Computed values

Calculations on the (01-1) surface plane of Ag15Cd8CuGe8Se32 (P1) with r2SCAN (remark: perhaps lowered by a distortion) yield a surface energy of 0.34 J/m².
With r²SCAN+rVV10, we obtain for the (132) surface plane of LiCl·H2O (Cmcm) (remark: perhaps lowered by a distortion) a surface energy of 0.20 J/m².
With r2SCAN, we obtain for the (211) surface plane of NScTi (F-43m) a surface energy of 2.05 J/m².
Calculations on the (102) surface plane of Sb2Se3Te (P1) with r²SCAN+rVV10 yield a surface energy of 0.19 J/m².
Calculations on the (001) surface plane of AsTe5 (Cmmm) with r²SCAN+rVV10 yield a surface energy of 0.32 J/m².
Calculations on the (010) surface plane of AlNaNi2O6 (Pmm2) (no spin) with r²SCAN+U+rVV10 yield a surface energy of 0.26 J/m².
With r2SCAN, we obtain for the (010) surface of Ba8SnO6 (Amm2) a surface energy of 0.38 J/m².
With r2SCAN, we obtain for the (001) surface of BaNi2P4 (Fddd) (no spin) a surface energy of 0.68 J/m².